Computed values

We ran DFT-PBEsol on the (110) surface of zinc-blende InP (space group F-43m) (8.3 Å film) and found that its avg. NN distance r$_{NN}$ is 2.520 Å, its film thickness (nucleus to nucleus) is 6.731 Å and its minimum interatomic distance is 2.510 Å.
We ran DFT-PBEsol on the (100) surface of MgTaNbO6 (space group P-421m) (7.1 Å film) and found that its avg. NN distance r$_{NN}$ is 1.906 Å, its film thickness (nucleus to nucleus) is 6.799 Å and its minimum interatomic distance is 1.794 Å.
When the (100) surface of W5Mo2 (space group Fmmm) (4.8 Å film) is calculated with DFT-PBE, the avg. NN distance r$_{NN}$ is 2.565 Å, the film thickness (nucleus to nucleus) is 3.131 Å and the minimum interatomic distance is 2.491 Å.
We ran DFT-PBEsol on the (100) surface of NiCoHfSi$_{2}$ (space group I$\bar{4}$m2) (3.7 Å film) and found that its avg. NN distance r$_{NN}$ is 2.239 Å, its film thickness (nucleus to nucleus) is 3.018 Å and its minimum interatomic distance is 2.189 Å.
We ran DFT-PBE on the (10$\bar{1}$1) surface of Ag$_{4}$SrAs$_{2}$ (space group R$\bar{3}$m) (7.9 Å film) and found that its avg. NN distance r$_{NN}$ is 2.699 Å, its film thickness (nucleus to nucleus) is 7.422 Å and its minimum interatomic distance is 2.560 Å.
When the (001) surface of Tc (space group Fm-3m) (3.9 Å film) is calculated with DFT-PBE, the avg. NN distance r$_{NN}$ is 2.481 Å, the film thickness (nucleus to nucleus) is 1.554 Å and the minimum interatomic distance is 2.481 Å.
We ran DFT-PBEsol on the (001) surface of rock-salt ScN (13.4 Å film) and found that its avg. NN distance r$_{NN}$ is 2.196 Å, its film thickness (nucleus to nucleus) is 11.08 Å and its minimum interatomic distance is 2.166 Å.
When ScF$_{3}$ (space group R$\bar{3}$c) is calculated with DFT-PBE (remark: doubtful), the avg. NN distance r$_{NN}$ is 2.029 Å.
We ran DFT (r2SCAN) on the (001) surface of Cu2S (space group P43212) (13.0 Å film) and found that its avg. NN distance r$_{NN}$ is 2.237 Å, its film thickness (nucleus to nucleus) is 11.80 Å and its minimum interatomic distance is 2.114 Å.
We ran DFT-PBEsol on the (11$\bar{2}$0) surface of WTaN$_{2}$ (space group P3m1) (6.1 Å film) (remark: doubtful: the cells may differ in a second way, such as a distortion that only some of them made, so their differences needn't come from the stated change) and found that its avg. NN distance r$_{NN}$ is 1.961 Å and its minimum interatomic distance is 1.922 Å.
When the (110) surface of Ru$_{2}$TaTi (space group P4/mmm) (8.7 Å film) is calculated with DFT-PBEsol, the avg. NN distance r$_{NN}$ is 2.607 Å, the film thickness (nucleus to nucleus) is 6.703 Å and the minimum interatomic distance is 2.534 Å.
We ran DFT-PBEsol on the (100) surface of Si$_{2}$CGe (space group Pmn2$_{1}$) (5.0 Å film) and found that its avg. NN distance r$_{NN}$ is 2.002 Å, its film thickness (nucleus to nucleus) is 4.685 Å and its minimum interatomic distance is 1.824 Å.
When the (110) surface of GeO$_{2}$ (space group C222$_{1}$) (13.2 Å film) is calculated with DFT-PBEsol, the avg. NN distance r$_{NN}$ is 1.721 Å, the film thickness (nucleus to nucleus) is 12.56 Å and the minimum interatomic distance is 1.647 Å.
We ran DFT-PBEsol on the (11$\bar{2}$0) surface of TaTiC$_{2}$ (space group R$\bar{3}$m) (7.7 Å film) and found that its avg. NN distance r$_{NN}$ is 2.110 Å, its film thickness (nucleus to nucleus) is 6.164 Å and its minimum interatomic distance is 2.035 Å.
We ran DFT-PBE on the (010) surface of CoFeB (space group Ima2) (7.6 Å film) and found that its avg. NN distance r$_{NN}$ is 2.031 Å, its film thickness (nucleus to nucleus) is 6.570 Å and its minimum interatomic distance is 1.812 Å.
We ran DFT (r2SCAN) on the (010) surface of Cd$_{2}$ZnMg$_{3}$Te$_{6}$ (space group Cm) (13.6 Å film) and found that its avg. NN distance r$_{NN}$ is 2.723 Å, its film thickness (nucleus to nucleus) is 11.87 Å and its minimum interatomic distance is 2.620 Å.
We ran DFT-PBEsol on the (11$\bar{2}$0) surface of ZnMgTe$_{2}$ (space group R3m) (4.4 Å film) and found that its avg. NN distance r$_{NN}$ is 2.606 Å, its film thickness (nucleus to nucleus) is 2.871 Å and its minimum interatomic distance is 2.561 Å.
When the (100) surface of Mg4ZnS5 (space group C2/m) (15.9 Å film) is calculated with DFT-PBE, the avg. NN distance r$_{NN}$ is 2.460 Å, the film thickness (nucleus to nucleus) is 15.34 Å and the minimum interatomic distance is 2.268 Å.
We ran DFT-PBE on the (111) surface of K2WCl6 (space group Fm-3m) (11.5 Å film) and found that its avg. NN distance r$_{NN}$ is 2.608 Å, its film thickness (nucleus to nucleus) is 8.570 Å and its minimum interatomic distance is 2.376 Å.
We ran DFT-PBE on a (0001) film of HfSn2 (about 13 Å thick, with Ga for the outermost Sn) and found that its avg. NN distance r$_{NN}$ is 2.888 Å, its vertical height h between the lowest and highest atoms is 10.04 Å and its nearest-neighbour distance from a substitution site to the rest of the slab is 2.843 Å.
We ran DFT (LDA) on the (10-10) surface of TiMoN2 (space group P-3m1) (9.8 Å film) and found that its avg. NN distance r$_{NN}$ is 2.066 Å, its film thickness (nucleus to nucleus) is 8.536 Å and its minimum interatomic distance is 1.961 Å.
We ran DFT-PBEsol on the (001) surface of Ni$_{3}$Pd$_{2}$ (space group Immm) (19.9 Å film) and found that its avg. NN distance r$_{NN}$ is 2.463 Å, its film thickness (nucleus to nucleus) is 18.29 Å and its minimum interatomic distance is 2.385 Å.
When the (0001) surface of Ga$_{3}$NO$_{3}$ (space group P6$_{3}$/m) (7.8 Å film) is calculated with DFT-PBEsol, the avg. NN distance r$_{NN}$ is 1.814 Å, the film thickness (nucleus to nucleus) is 7.080 Å and the minimum interatomic distance is 1.746 Å.
When the (11-20) surface of MgPtO2 (space group R-3m) (4.5 Å film) is calculated with DFT-PBE, the avg. NN distance r$_{NN}$ is 1.952 Å, the film thickness (nucleus to nucleus) is 3.132 Å and the minimum interatomic distance is 1.923 Å.
When the (11$\bar{2}$0) surface of ZnMg$_{3}$O$_{4}$ (space group R$\bar{3}$m) (4.5 Å film) is calculated with DFT-PBEsol, the avg. NN distance r$_{NN}$ is 2.034 Å, the film thickness (nucleus to nucleus) is 2.936 Å and the minimum interatomic distance is 1.981 Å.
We ran PBE+D3(BJ) on a 2D sheet of ReMoS$_{4}$ (space group Pm) (1 layer) and found that its avg. NN distance r$_{NN}$ is 2.391 Å, its vertical height h between the lowest and highest atoms is 3.304 Å, its unit-cell parameter a is 3.101 Å and its b lattice parameter is 5.493 Å.
When the (010) surface of NbTaC$_{2}$ (space group C2/m) (9.5 Å film) is calculated with DFT-PBE, the avg. NN distance r$_{NN}$ is 2.169 Å, the film thickness (nucleus to nucleus) is 7.936 Å and the minimum interatomic distance is 2.089 Å.
When the (010) surface of CuSr$_{2}$O$_{3}$ (space group Immm) (3.9 Å film) is calculated with DFT-PBEsol, the avg. NN distance r$_{NN}$ is 2.059 Å, the film thickness (nucleus to nucleus) is 2.737 Å and the minimum interatomic distance is 1.861 Å.
We ran DFT-PBEsol on the (11$\bar{2}$0) surface of Ga$_{4}$InP$_{5}$ (space group R3m) (5.9 Å film) and found that its avg. NN distance r$_{NN}$ is 2.354 Å, its film thickness (nucleus to nucleus) is 4.673 Å and its minimum interatomic distance is 2.316 Å.
When the (110) surface of PdCo$_{2}$ (space group I4/mmm) (5.5 Å film) is calculated with DFT-PBEsol, the avg. NN distance r$_{NN}$ is 2.408 Å, the film thickness (nucleus to nucleus) is 3.892 Å and the minimum interatomic distance is 2.297 Å.
When the (010) surface of Ca2GaSb (space group Amm2) (4.6 Å film) is calculated with DFT-PBEsol, the avg. NN distance r$_{NN}$ is 2.859 Å, the film thickness (nucleus to nucleus) is 2.643 Å and the minimum interatomic distance is 2.713 Å.
We ran DFT-PBE on the (110) surface of TiHfSi$_{4}$ (space group F222) (8.5 Å film) and found that its avg. NN distance r$_{NN}$ is 2.544 Å, its film thickness (nucleus to nucleus) is 7.737 Å and its minimum interatomic distance is 2.459 Å.